DFT results

Within PBEsol, TiAu9 (space group C2/m, #12) is found to have a formation energy from the elements of -0.15 eV/atom.
Within r²SCAN, Hf3Si (space group Pm-3m, #221) is found to have a formation energy from the elements of -0.28 eV/atom.
Within HSE06, PdAuSb2 (space group P-3m1, #164) (remark: doubtful: it includes the strain energy of another functional's geometry) is found to have a formation energy from the elements of -0.31 eV/atom.
Within r²SCAN, BaS3 (space group Aea2, #41) (remark: doubtful: two programs disagree under PBEsol) is found to have a formation energy from the elements of -1.27 eV/atom.
Nb12Ga6BC5 (space group P-31m, #162) was studied in SevenNet-l3i5 (machine-learned potential), where its formation energy from the elements equals -0.54 eV/atom.
Within LDA, BaSb2O6 (space group P-31m, #162) is found to have a formation energy from the elements of -2.23 eV/atom.
Sn3Ge2 (space group Imma) was studied in PET-OMAD-S (machine-learned potential), where its formation energy from the elements equals 0.05 eV/atom.
La5Zn4Al (space group P4/mmm) was studied in PET-OMat-S (machine-learned potential), where its formation energy from the elements equals -0.33 eV/atom.
HfNbTaTiC4 (space group P-1, #2) was studied in HSE06 (remark: doubtful: it includes the strain energy of another functional's geometry), where its formation energy from the elements equals -0.91 eV/atom.
Within HSE06, Mg2B (space group C2/m, #12) (remark: doubtful: it includes the strain energy of another functional's geometry) is found to have a formation energy from the elements of -0.05 eV/atom.
Mn3Cr5Co4Ge4 (space group P-43m, #215) was studied in PBEsol (remark: doubtful), where its formation energy from the elements equals -0.14 eV/atom.
fluorite-type PtSn2 (space group Fm-3m, #225) was studied in r2SCAN-L (remark: doubtful: it includes the strain energy of another functional's geometry), where its formation energy from the elements equals -0.39 eV/atom.
Sr2SnO4 (space group P4_2/ncm, #138) was studied in HSE06, where its formation energy from the elements equals -2.44 eV/atom.
BaAu5 (space group P6/mmm, #191) was studied in HSE06 (remark: doubtful: it includes the strain energy of another functional's geometry), where its formation energy from the elements equals -0.30 eV/atom.
Within PBEsol, MgPt4Ni4 (space group I4/mmm, #139) is found to have a formation energy from the elements of -0.18 eV/atom.
Within HSE06, Al6N4AsP (space group Cm, #8) is found to have a formation energy from the elements of -1.10 eV/atom.
Co5CuGa4 (space group P4/mmm) was studied in r²SCAN (remark: doubtful), where its formation energy from the elements equals -0.09 eV/atom.
Within PBEsol, NbPd7 (space group I4/mmm, #139) is found to have a formation energy from the elements of -0.30 eV/atom.
Within r²SCAN, a sheet of V2CrS6 (space group C2/m) (1 layer) (remark: doubtful: it includes the strain energy of another functional's geometry) is found to have a formation energy from the elements of -0.93 eV/atom.
Within PBEsol, Ta2VMo3 (space group R-3m, #166) is found to have a formation energy from the elements of -0.05 eV/atom.
Within HSE06, Ba2SrAg6 (space group P6/mmm, #191) is found to have a formation energy from the elements of -0.27 eV/atom.
Within TPSS, a 2D slab of Ge2Bi2S5 (space group P-3m1, #164) (1 layer thick) (remark: doubtful: it includes the strain energy of another functional's geometry) is found to have a formation energy from the elements of -0.32 eV/atom.
Within PBEsol, CoMnS3 (space group P2_1/m, #11) is found to have a formation energy from the elements of -0.60 eV/atom.
Within MS-PBEl, La4BBrCl4 (space group C2/m, #12) (remark: doubtful: it includes the strain energy of another functional's geometry) is found to have a formation energy from the elements of -1.68 eV/atom.